Within PBE, ordered AlP<sub>0.2</sub>As<sub>0.8</sub> in I-4 (-1.5% biaxial strain in the (001) plane) is found to have a volume of 22.7 Å³/atom. HfMoO5 in C2 (at 8 GPa) was studied in r2SCAN, where its computed smallest direct gap equals 2.347 eV. Within HSE06, ordered PbTe<sub>0.75</sub>Se<sub>0.25</sub> in R3m is found to have a computed smallest direct gap of 0.623 eV. Within PBE, ordered TaSi<sub>0.5</sub>Ge<sub>0.5</sub> in Pmmm is found to have a density of 11.67 g/cm³, a mean distance to the nearest neighbour of 2.628 Å, a lattice constant a of 3.584 Å, a lattice constant b of 3.845 Å, a lattice constant c of 4.777 Å and a mean distance from the Ta site to its 4 nearest neighbours of 2.628 Å. W<sub>2</sub>CoNi in Pmmm (+2.25% biaxial strain in the (001) plane, other dimensions held) was studied in SevenNet-0 (machine-learned potential), where its energy relative to the unstrained cell equals 22.77 meV/atom and its mean in-plane stress, positive in tension equals 11.63 GPa. Within PBEsol, 2H-SiC (+1.5% biaxial strain in the (10-10) plane, other dimensions held) is found to have a mean distance to the nearest neighbour of 1.895 Å, a shortest distance from Si to its first shell of neighbours of 1.895 Å and a longest distance from Si to its first shell of neighbours of 1.923 Å. sidorenkite (Na<sub>3</sub>MnCPO<sub>7</sub>) (+1% uniaxial strain along [001]) was studied in PBEsol, where its largest spin moment on one atom equals 4.475 μB, its energy relative to the unstrained cell equals 0.347 meV/atom and its uniaxial stress, positive in tension equals 1.000 GPa. Within MACE-MPA-0 (machine-learned potential), Eu3Pt4In4 in I-43m is found to have a lowest optical phonon at the zone centre (negative if imaginary) of -25.28 cm⁻¹.